Simulation summary

With PBEsol+DMFT, we obtain for TiPt$_{2}$S$_{3}$Se$_{3}$ (P3m1) (with the lattice vectors of HfPt$_{2}$S$_{3}$Se$_{3}$) a largest lasting magnetic moment of any d shell in the paramagnetic regime of 0.000 Bohr magnetons and a largest instantaneous d-shell moment m$_{inst}$ of 1.454 Bohr magnetons.

With PBEsol+DMFT, we obtain for TaCo6Ge5 (Cmmm) a largest lasting magnetic moment of any d shell in the paramagnetic regime of 0.363 Bohr magnetons, a largest instantaneous d-shell moment m$_{inst}$ of 1.413 Bohr magnetons and a quasiparticle mass renormalisation of 1.557.

Calculations on Ni2CuSn (P4/mmm) with PBEsol+DMFT yield a largest lasting magnetic moment of any d shell in the paramagnetic regime of 0.065 Bohr magnetons, a largest instantaneous d-shell moment m$_{inst}$ of 0.964 Bohr magnetons and a quasiparticle mass renormalisation of 1.324.

With PBEsol+DMFT, we obtain for CsCrS$_{2}$ (Immm) a largest lasting magnetic moment of any d shell in the paramagnetic regime of 2.312 Bohr magnetons and a largest instantaneous d-shell moment m$_{inst}$ of 2.895 Bohr magnetons.